DFT results

Task: estimate the r2SCAN+rVV10 result for CdBiSb (space group P1).
Answer: 4d orbital population per Cd atom (occupied states) 10, normalized first moment of the occupied Cd 4d projected density of states about E$_{F}$ -9.18 eV, 6s orbital population per Bi atom (occupied states) 1.9, normalized first moment of the occupied Bi 6s projected density of states about E$_{F}$ -11.11 eV, 6p orbital population per Bi atom (occupied states) 3.4 and normalized first moment of the occupied Bi 6p projected density of states about E$_{F}$ -2.99 eV

Q: What does r2SCAN+rVV10 give for UHSe$_{2}$ (space group No. 160)?
A: The 6d orbital population per U atom (occupied states) is 2.8, the 5f orbital population per U atom (occupied states) is 2.7, the uranium 5f band centre (filled states only, valence band top at zero) is -1.16 eV, the 1s orbital population per H atom (occupied states) is 0.9, the hydrogen 1s band centre (filled states only, valence band top at zero) is -3.96 eV and the 4p orbital population per Se atom (occupied states) is 4.1.

Task: estimate the r2SCAN+U result for iron metagermanate clinopyroxene.
Answer: 2p orbital population per O atom (occupied states) 5.1 and oxygen 2p band centre (filled states only, valence band top at zero) -4.78 eV

Q: What does r2SCAN give for V$_{2}$FePt$_{3}$ (space group No. 65)?
A: The 3d orbital population per V atom (occupied states) is 3.8, the normalized first moment of the occupied V 3d projected density of states about E$_{F}$ is -1.91 eV, the 3d orbital population per Fe atom (occupied states) is 6.5, the normalized first moment of the occupied Fe 3d projected density of states about E$_{F}$ is -3.46 eV, the 5d orbital population per Pt atom (occupied states) is 8.9 and the normalized first moment of the occupied Pt 5d projected density of states about E$_{F}$ is -4.12 eV.

Q: What does r2SCAN give for Cs$_{5}$AgF$_{6}$ (space group No. 12)?
A: The 5p orbital population per Cs atom (occupied states) is 5.9, the cesium 5p band centre (filled states only, valence band top at zero) is -6.73 eV, the 4d orbital population per Ag atom (occupied states) is 9.9, the silver 4d band centre (filled states only, valence band top at zero) is -1.22 eV, the 2p orbital population per F atom (occupied states) is 5.8 and the fluorine 2p band centre (filled states only, valence band top at zero) is -2.02 eV.

Task: estimate the r2SCAN+rVV10 result for GaAlS3 (space group P21/m).
Answer: 4s orbital population per Ga atom (occupied states) 0.9, gallium 4s band centre (filled states only, valence band top at zero) -7.77 eV, 4p orbital population per Ga atom (occupied states) 1.7, 3p orbital population per Al atom (occupied states) 1.6, 3p orbital population per S atom (occupied states) 4.7 and sulfur 3p band centre (filled states only, valence band top at zero) -2.87 eV

Q: What does r2SCAN+rVV10 give for IrBrF2 (space group C2/m)?
A: The 5d orbital population per Ir atom (occupied states) is 7.2, the iridium 5d band centre (filled states only, valence band top at zero) is -2.39 eV, the 4p orbital population per Br atom (occupied states) is 5.0, the bromine 4p band centre (filled states only, valence band top at zero) is -3.75 eV, the 2p orbital population per F atom (occupied states) is 5.5 and the fluorine 2p band centre (filled states only, valence band top at zero) is -5.88 eV.

Q: What does r2SCAN give for MnIrGe$_{2}$ (space group No. 12)?
A: The 4p orbital population per Ge atom (occupied states) is 2.8 and the normalized first moment of the occupied Ge 4p projected density of states about E$_{F}$ is -4.01 eV.

Task: estimate the r2SCAN result for RaAc2PdO5 (space group P4/mbm).
Answer: 4d orbital population per Pd atom (occupied states) 8.5, palladium 4d band centre (filled states only, valence band top at zero) -2.11 eV, 6d orbital population per Ac atom (occupied states) 1.1, actinium 6d band centre (filled states only, valence band top at zero) -2.66 eV, 5f orbital population per Ac atom (occupied states) 0.5 and actinium 5f band centre (filled states only, valence band top at zero) -2.08 eV

Task: estimate the r2SCAN+U result for KPuGeO$_{5}$ (space group No. 15).
Answer: 4s orbital population per Ge atom (occupied states) 0.6, germanium 4s band centre (filled states only, valence band top at zero) -7.03 eV, 4p orbital population per Ge atom (occupied states) 0.9, germanium 4p band centre (filled states only, valence band top at zero) -3.96 eV, 2p orbital population per O atom (occupied states) 4.8 and oxygen 2p band centre (filled states only, valence band top at zero) -2.32 eV

Q: What does r2SCAN+rVV10 give for C$_{7}$H$_{9}$N$_{3}$O (space group No. 14)?
A: The 2p orbital population per N atom (occupied states) is 3.9 and the nitrogen 2p band centre (filled states only, valence band top at zero) is -5.78 eV.

Task: estimate the r2SCAN result for Y7Pt2Bi2 (space group Imm2).
Answer: 4d orbital population per Y atom (occupied states) 2.0, normalized first moment of the occupied Y 4d projected density of states about E$_{F}$ -1.88 eV, 5d orbital population per Pt atom (occupied states) 8.9, normalized first moment of the occupied Pt 5d projected density of states about E$_{F}$ -3.52 eV, 6s orbital population per Bi atom (occupied states) 1.6 and normalized first moment of the occupied Bi 6s projected density of states about E$_{F}$ -11.08 eV

Task: estimate the r2SCAN+U result for CaLaV$_{2}$O$_{6}$ (space group No. 6).
Answer: 2p orbital population per O atom (occupied states) 5.0 and oxygen 2p band centre (filled states only, valence band top at zero) -4.35 eV

Q: What does r2SCAN+rVV10 give for AuSb$_{4}$ (space group No. 14)?
A: The 5d orbital population per Au atom (occupied states) is 9.6, the normalized first moment of the occupied Au 5d projected density of states about E$_{F}$ is -5.19 eV, the 5s orbital population per Sb atom (occupied states) is 1.8, the normalized first moment of the occupied Sb 5s projected density of states about E$_{F}$ is -9.46 eV, the 5p orbital population per Sb atom (occupied states) is 3.2 and the normalized first moment of the occupied Sb 5p projected density of states about E$_{F}$ is -3.44 eV.

Q: What does r2SCAN give for Sc$_{6}$Mg$_{7}$ (space group No. 166)?
A: The 3d orbital population per Sc atom (occupied states) is 1.9 and the normalized first moment of the occupied Sc 3d projected density of states about E$_{F}$ is -0.79 eV.

Q: What does r2SCAN give for Pt$_{2}$ZrGa (space group No. 194)?
A: The 5d orbital population per Pt atom (occupied states) is 8.9, the normalized first moment of the occupied Pt 5d projected density of states about E$_{F}$ is -3.84 eV, the 4d orbital population per Zr atom (occupied states) is 2.8, the normalized first moment of the occupied Zr 4d projected density of states about E$_{F}$ is -2.81 eV, the 4s orbital population per Ga atom (occupied states) is 1.2 and the normalized first moment of the occupied Ga 4s projected density of states about E$_{F}$ is -7.23 eV.

Task: estimate the r2SCAN+rVV10 result for Hf2ZrSe6 (space group C2/m).
Answer: 5d orbital population per Hf atom (occupied states) 2.7, 4d orbital population per Zr atom (occupied states) 2.6, 4p orbital population per Se atom (occupied states) 4.5 and selenium 4p band centre (filled states only, valence band top at zero) -2.55 eV

Task: estimate the r2SCAN result for La$_{2}$Th (space group No. 139).
Answer: 5f orbital population per Th atom (occupied states) 0.4 and normalized first moment of the occupied Th 5f projected density of states about E$_{F}$ -0.69 eV

Q: What does r2SCAN give for La$_{2}$MgRhO$_{6}$ (space group No. 2)?
A: The 5d orbital population per La atom (occupied states) is 1.2, the normalized first moment of the occupied La 5d projected density of states about E$_{F}$ is -3.64 eV, the 4f orbital population per La atom (occupied states) is 0.2, the normalized first moment of the occupied La 4f projected density of states about E$_{F}$ is -2.75 eV, the 4d orbital population per Rh atom (occupied states) is 6.9 and the normalized first moment of the occupied Rh 4d projected density of states about E$_{F}$ is -3.46 eV.

Q: What does r2SCAN give for Ni$_{3}$Ir (space group No. 194)?
A: The 3d orbital population per Ni atom (occupied states) is 8.7, the normalized first moment of the occupied Ni 3d projected density of states about E$_{F}$ is -2.40 eV, the 5d orbital population per Ir atom (occupied states) is 8.1 and the normalized first moment of the occupied Ir 5d projected density of states about E$_{F}$ is -3.52 eV.

Task: estimate the r2SCAN result for Hf$_{4}$AgIn (space group No. 65).
Answer: 5d orbital population per Hf atom (occupied states) 3.1, normalized first moment of the occupied Hf 5d projected density of states about E$_{F}$ -1.76 eV, 4d orbital population per Ag atom (occupied states) 9.7, normalized first moment of the occupied Ag 4d projected density of states about E$_{F}$ -5.15 eV, 5s orbital population per In atom (occupied states) 1.2 and normalized first moment of the occupied In 5s projected density of states about E$_{F}$ -6.17 eV

Task: estimate the r2SCAN result for Zn$_{2}$InGaO$_{5}$ (space group No. 8).
Answer: 4s orbital population per Ga atom (occupied states) 0.5, gallium 4s band centre (filled states only, valence band top at zero) -6.67 eV, 4p orbital population per Ga atom (occupied states) 0.8, gallium 4p band centre (filled states only, valence band top at zero) -4.66 eV, 2p orbital population per O atom (occupied states) 5.1 and oxygen 2p band centre (filled states only, valence band top at zero) -3.25 eV

Task: estimate the r2SCAN result for Pd$_{3}$Au$_{2}$Bi (space group No. 65).
Answer: 6p orbital population per Bi atom (occupied states) 3.0 and normalized first moment of the occupied Bi 6p projected density of states about E$_{F}$ -4.52 eV

Q: What does r2SCAN give for Y5Rh2O12 (space group C2/m)?
A: The 4d orbital population per Y atom (occupied states) is 1.1, the normalized first moment of the occupied Y 4d projected density of states about E$_{F}$ is -3.09 eV, the 4d orbital population per Rh atom (occupied states) is 6.8, the normalized first moment of the occupied Rh 4d projected density of states about E$_{F}$ is -3.91 eV, the 2p orbital population per O atom (occupied states) is 4.9 and the normalized first moment of the occupied O 2p projected density of states about E$_{F}$ is -2.91 eV.